Crystal; Case; Method; Remark; Result
unsupported 3-cation-layer (111) slab cleaved from ferroelectric o-ZrO2 (Pca21); polarization along c, H2O adsorbed on both sides, 4 per side per 46 Å² surface cell; HSE06 on r²SCAN+rVV10 geometries; "not checked against measurements; includes the effect of the field from its faces' net charge"; "surface excess energy per unit area relative to the parent crystal and gaseous H2O at 0 K, averaged over both sides -0.171 J/m2; relative energy (references: bulk monoclinic P21/c and free H2O, 0 K) -18.6 meV per cation"
a free-standing (011) film of 8 cation layers cut from polar orthorhombic (Pca21) Hf0.5Zr0.5O2; polar axis c, Hf and Zr in alternate planes, with 2 H2O taken up on each face per 37 Å² cell; r²SCAN+rVV10; "not checked against measurements; includes the effect of the field from its faces' net charge; it may have no barrier to the lower form; only metastable"; "surface excess energy per unit area relative to the parent crystal and gaseous H2O at 0 K, averaged over both sides 0.517 J/m2; relative energy (references: bulk monoclinic P21/c and free H2O, 0 K) 190.0 meV per cation; excess energy over the most stable geometry identified for the same slab 12 meV per cation"
freestanding HfO2 membrane with (101) faces and 5 cation layers, derived from the tetragonal P42/nmc polymorph; indexed to lattice parameters 3.6, 3.6 and 5.2 Å, clean slab with relaxed in-plane lattice vectors, areas of the bulk-truncated slab; LDA on r²SCAN+rVV10 geometries; "not checked against measurements; the film left that phase as it relaxed, and what it became depends on the search"; "surface excess energy per unit area relative to the parent crystal, averaged over both sides 0.996 J/m2; energy with respect to the bulk monoclinic (P21/c) phase 392.5 meV per cation; unsigned vacuum potential jump ΔV_vac between opposite faces 0.01 eV"